Computed values

At the Hartree-Fock level, La2SSe2 (Cmcm) shows an E_onset (α = 10 μm⁻¹) of 8.132 eV, an optical reflectivity at a wavelength of 589 nm of 12.89 %, a real refractive index (589 nm) of 2.120, an optical extinction coefficient at a wavelength of 589 nm of 0.000, a real refractive index (193 nm) of 2.450 and an optical extinction coefficient at a wavelength of 193 nm of 0.000.
At the PBEsol+D3(BJ) level, B2CS (I-42d) shows an E_onset (α = 10 μm⁻¹) of 3.931 eV, an optical reflectivity at a wavelength of 589 nm of 25.07 %, a real refractive index (589 nm) of 3.006, an optical extinction coefficient at a wavelength of 589 nm of 0.002, a real refractive index (193 nm) of 4.003 and an optical extinction coefficient at a wavelength of 193 nm of 2.229.
At the DFT-r2SCAN level, BBaN3Sr2 (P4/mmm) shows an E_onset (α = 10 μm⁻¹) of 2.367 eV, an optical reflectivity at a wavelength of 589 nm of 18.48 %, a real refractive index (589 nm) of 2.459, an optical extinction coefficient at a wavelength of 589 nm of 0.317, a real refractive index (193 nm) of 2.163 and an optical extinction coefficient at a wavelength of 193 nm of 0.786.
At the DD-r²SCANH level, Ag2S3Si (Cmc21) shows an E_onset (α = 10 μm⁻¹) of 3.673 eV, an optical reflectivity at a wavelength of 589 nm of 18.27 %, a real refractive index (589 nm) of 2.493, an optical extinction coefficient at a wavelength of 589 nm of 0.000, a real refractive index (193 nm) of 2.581 and an optical extinction coefficient at a wavelength of 193 nm of 1.345.
At the DFT (LDA) level, calcium fluoride hydride (F-43m) shows an E_onset (α = 10 μm⁻¹) of 4.808 eV, an optical reflectivity at a wavelength of 589 nm of 8.400 %, a real refractive index (589 nm) of 1.816, an optical extinction coefficient at a wavelength of 589 nm of 0.000, a real refractive index (193 nm) of 2.119 and an optical extinction coefficient at a wavelength of 193 nm of 0.517.
According to DFT-HSE06, CsMgAgS2 (Cmme) has an E_onset (α = 10 μm⁻¹) of 4.312 eV, an optical reflectivity at a wavelength of 589 nm of 12.24 %, a real refractive index (589 nm) of 2.076, an optical extinction coefficient at a wavelength of 589 nm of 0.000, a real refractive index (193 nm) of 2.049 and an optical extinction coefficient at a wavelength of 193 nm of 1.519.
At the M06-2X level, Se8TeO3 (C2) (remark: doubtful) shows an E_onset (α = 10 μm⁻¹) of 4.376 eV.
At the DFT-PBEsol level, HfO8SiTi2 (Cmmm) shows an E_onset (α = 10 μm⁻¹) of 2.961 eV, an optical reflectivity at a wavelength of 589 nm of 21.66 %, a real refractive index (589 nm) of 2.741, an optical extinction coefficient at a wavelength of 589 nm of 0.005, a real refractive index (193 nm) of 2.317 and an optical extinction coefficient at a wavelength of 193 nm of 1.141.
According to DFT-r2SCAN, BeGe2MgP4 (C2) has an E_onset (α = 10 μm⁻¹) of 2.459 eV, an optical reflectivity at a wavelength of 589 nm of 32.65 %, a real refractive index (589 nm) of 3.658, an optical extinction coefficient at a wavelength of 589 nm of 0.160, a real refractive index (193 nm) of 1.790 and an optical extinction coefficient at a wavelength of 193 nm of 2.729.
At the rev-vdW-DF2 level, AsMgSe3 (R-3) shows an E_onset (α = 10 μm⁻¹) of 1.488 eV, an optical reflectivity at a wavelength of 589 nm of 35.28 %, a real refractive index (589 nm) of 3.322, an optical extinction coefficient at a wavelength of 589 nm of 1.360, a real refractive index (193 nm) of 2.078 and an optical extinction coefficient at a wavelength of 193 nm of 1.917.
At the DFT-PBEsol level, the point defect Ge_Si in 2H-carborundum (1 out of 24) shows an E_onset (α = 10 μm⁻¹) of 4.729 eV, an optical reflectivity at a wavelength of 589 nm of 23.04 %, a real refractive index (589 nm) of 2.846, an optical extinction coefficient at a wavelength of 589 nm of 0.000, a real refractive index (193 nm) of 3.894 and an optical extinction coefficient at a wavelength of 193 nm of 2.811.
According to DFT-HSE06, CdKNaS4Sn (C2) has an E_onset (α = 10 μm⁻¹) of 3.913 eV, an optical reflectivity at a wavelength of 589 nm of 14.07 %, a real refractive index (589 nm) of 2.200, an optical extinction coefficient at a wavelength of 589 nm of 0.000, a real refractive index (193 nm) of 2.502 and an optical extinction coefficient at a wavelength of 193 nm of 1.552.
At the SOGGA11-X level, Cd2Hg2S3Se3Zn2 (Cm) shows an E_onset (α = 10 μm⁻¹) of 3.644 eV, an optical reflectivity at a wavelength of 589 nm of 16.30 %, a real refractive index (589 nm) of 2.354, an optical extinction coefficient at a wavelength of 589 nm of 0.000, a real refractive index (193 nm) of 2.398 and an optical extinction coefficient at a wavelength of 193 nm of 1.046.
At the B1WC level, Cu2HfSeS2 (P21/m) shows an E_onset (α = 10 μm⁻¹) of 2.692 eV, an optical reflectivity at a wavelength of 589 nm of 28.00 %, a real refractive index (589 nm) of 3.238, an optical extinction coefficient at a wavelength of 589 nm of 0.165, a real refractive index (193 nm) of 2.056 and an optical extinction coefficient at a wavelength of 193 nm of 1.359.
According to LAK, Ba2SiGeN4 (I-4) has an E_onset (α = 10 μm⁻¹) of 3.545 eV, an optical reflectivity at a wavelength of 589 nm of 17.39 %, a real refractive index (589 nm) of 2.430, an optical extinction coefficient at a wavelength of 589 nm of 0.000, a real refractive index (193 nm) of 2.517 and an optical extinction coefficient at a wavelength of 193 nm of 1.375.
At the TASK level, Be substituting for Si (site 2 of 4) in SiO2 (P1) (1 in 8) shows an E_onset (α = 10 μm⁻¹) of 10.71 eV, an optical reflectivity at a wavelength of 589 nm of 2.623 %, a real refractive index (589 nm) of 1.194, an optical extinction coefficient at a wavelength of 589 nm of 0.301, a real refractive index (193 nm) of 1.354 and an optical extinction coefficient at a wavelength of 193 nm of 0.013.
At the DFT-PBEsol level, Bi4YIn3O12 (P1) shows an E_onset (α = 10 μm⁻¹) of 3.103 eV, an optical reflectivity at a wavelength of 589 nm of 21.39 %, a real refractive index (589 nm) of 2.720, an optical extinction coefficient at a wavelength of 589 nm of 0.000, a real refractive index (193 nm) of 1.936 and an optical extinction coefficient at a wavelength of 193 nm of 1.617.
At the GW (G0W0@r²SCAN) level, LaCuSO (R3m) shows an E_onset (α = 10 μm⁻¹) of 4.034 eV, an optical reflectivity at a wavelength of 589 nm of 16.33 %, a real refractive index (589 nm) of 2.356, an optical extinction coefficient at a wavelength of 589 nm of 0.000, a real refractive index (193 nm) of 1.929 and an optical extinction coefficient at a wavelength of 193 nm of 1.120.
According to DFT-PBEsol, SnSi (P21) has an E_onset (α = 10 μm⁻¹) of 0.993 eV, an optical reflectivity at a wavelength of 589 nm of 65.60 %, a real refractive index (589 nm) of 5.531, an optical extinction coefficient at a wavelength of 589 nm of 4.654, a real refractive index (193 nm) of 0.564 and an optical extinction coefficient at a wavelength of 193 nm of 2.352.
According to mBJ, Mg2Cd3SSe4 (Cm) has an E_onset (α = 10 μm⁻¹) of 3.696 eV, an optical reflectivity at a wavelength of 589 nm of 15.41 %, a real refractive index (589 nm) of 2.292, an optical extinction coefficient at a wavelength of 589 nm of 0.001, a real refractive index (193 nm) of 2.243 and an optical extinction coefficient at a wavelength of 193 nm of 1.477.
At the DFT-r2SCAN level, Ca12O4SiSn3 (Im-3m) shows an E_onset (α = 10 μm⁻¹) of 0.447 eV, an optical reflectivity at a wavelength of 589 nm of 28.18 %, a real refractive index (589 nm) of 2.994, an optical extinction coefficient at a wavelength of 589 nm of 0.850, a real refractive index (193 nm) of 1.019 and an optical extinction coefficient at a wavelength of 193 nm of 1.587.
According to B3PW91, beryllium monosulfide (P42/mnm) has an E_onset (α = 10 μm⁻¹) of 6.813 eV, an optical reflectivity at a wavelength of 589 nm of 14.01 %, a real refractive index (589 nm) of 2.196, an optical extinction coefficient at a wavelength of 589 nm of 0.000, a real refractive index (193 nm) of 3.048 and an optical extinction coefficient at a wavelength of 193 nm of 0.051.
According to DFT-r2SCAN, rutile germanium oxide has an E_onset (α = 10 μm⁻¹) of 4.957 eV, an optical reflectivity at a wavelength of 589 nm of 11.21 %, a real refractive index (589 nm) of 2.007, an optical extinction coefficient at a wavelength of 589 nm of 0.000, a real refractive index (193 nm) of 2.256 and an optical extinction coefficient at a wavelength of 193 nm of 0.266. In experiments on it, the refractive index is 2.016 (crystalline, 6-coordinated Ge, at 589 nm, mean over crystal directions if anisotropic).
According to DFT-HSE06, Rh2P2SeS (P21) has an E_onset (α = 10 μm⁻¹) of 2.547 eV, an optical reflectivity at a wavelength of 589 nm of 37.97 %, a real refractive index (589 nm) of 4.211, an optical extinction coefficient at a wavelength of 589 nm of 0.001, a real refractive index (193 nm) of 2.080 and an optical extinction coefficient at a wavelength of 193 nm of 2.130.